DFT results

r2SCAN meta-GGA run on orthorhombic BaUSi2O8 in Cmcm, neutral vacancy on the O sublattice (V_{O}) (site 3 of 5), supercell size: 24 atoms finished: total spin moment ms of the cell = 2 μB
DFT (PBEsol) run on tetragonal intermetallic RuRhNi2Al4 in P4/mmm, substitutional Co impurity at the Ru site (Co_{Ru}), 1/4 substitution (remark: doubtful) finished: total spin moment ms of the cell = 1.097 μB
mBEEF run on Rh2O3(II)-type Fe2O3 in Pbcn, Se substituting for O (site 1 of 2), 1 in 24 (remark: doubtful: the run may have ended in a false, metastable or unconverged electronic or spin state) finished: total spin moment ms of the cell = 72 μB
r2SCAN meta-GGA run on monoclinic lutetium aluminum niobium oxide (Lu2AlNbO7) in Cm, neutral Nb self-interstitial (Nb_{i}), supercell size: 33 atoms finished: total spin moment ms of the cell = 1 μB, maximum site-projected spin moment = 0.272 μB
DFT (PBEsol) run on monoclinic lanthanum yttrium scandium oxide (LaY3Sc4O12) in Pm, substitutional Pb impurity at the Sc site (Pb_{Sc}) (site 2 of 2), 1/8 substitution (remark: doubtful) finished: total spin moment ms of the cell = 0.412 μB, maximum site-projected spin moment = 0.079 μB
AK13 run on rhombohedral MnB2TiO6 in R-3, substitutional Al impurity at the B site (Al_{B}), 7.14% Al substitution finished: total spin moment ms of the cell = 35 μB, maximum site-projected spin moment = 4.663 μB
DFT (PBEsol) run on Ca5MnSe6 in C2/m, neutral Se interstitial, 36-atom cell finished: total spin moment ms of the cell = 15 μB, maximum site-projected spin moment = 4.440 μB
r2SCAN meta-GGA run on CaAl2Te4 in Cccm, Bi substituting for Te (site 2 of 2), 1 in 16 finished: total spin moment ms of the cell = 1 μB, maximum site-projected spin moment = 0.292 μB
DFT-LDA run on In7P4As3 in Cm, neutral In vacancy (site 1 of 7), 42-atom cell (remark: doubtful) finished: total spin moment ms of the cell = 0.137 μB, maximum site-projected spin moment = 0.014 μB
SCAN+rVV10 run on cubic nickel thallium osmium oxide (NiTl2OsO6) in Fm-3m, substitutional Cr impurity at the Ni site (Cr_{Ni}), 1/4 substitution (remark: not the ground state; doubtful: the moment doesn't fit the electron count, so bands are partly filled on this k-mesh) finished: total spin moment ms of the cell = 7.778 μB, maximum site-projected spin moment = 2.661 μB
r2SCAN+D3(BJ) run on two-layer pseudowollastonite (CaSiO3), substitutional Sc impurity at the Ca site (Sc_{Ca}) (site 1 of 2), 1/6 substitution finished: total spin moment ms of the cell = 1 μB, maximum site-projected spin moment = 0.574 μB
DFT (PBEsol) run on orthorhombic calcium manganese tungsten nitride (Ca2MnWN4) in Pmn2_1, neutral Mn-on-Ca antisite defect (Mn_{Ca}), supercell size: 32 atoms finished: total spin moment ms of the cell = 5 μB, maximum site-projected spin moment = 3.768 μB
r2SCAN meta-GGA run on y-Y2Si2O7, substitutional Bi impurity at the Si site (Bi_{Si}) (site 1 of 2), 1/8 substitution finished: total spin moment ms of the cell = 1 μB, maximum site-projected spin moment = 0.241 μB
rVV10 run on orthorhombic SrLaAgSTe2 in Cmcm, substitutional Bi impurity at the Te site (Bi_{Te}), 1/12 substitution (remark: doubtful) finished: total spin moment ms of the cell = 0.254 μB, maximum site-projected spin moment = 0.080 μB
DFT (PBEsol) run on orthorhombic indium sulfide (InS) in Pnnm, substitutional Mn impurity at the In site (Mn_{In}), 1/16 substitution (remark: doubtful: it relaxed to a cell whose proportions differ from the given one's by over 8%) finished: total spin moment ms of the cell = 4 μB, maximum site-projected spin moment = 3.657 μB
r2SCAN+rVV10 run on trigonal GeBrAt in P3m1, neutral vacancy on the At sublattice (V_{At}), supercell size: 27 atoms (remark: doubtful: the moment doesn't fit the electron count, so bands are partly filled on this k-mesh) finished: total spin moment ms of the cell = 0.750 μB, maximum site-projected spin moment = 0.089 μB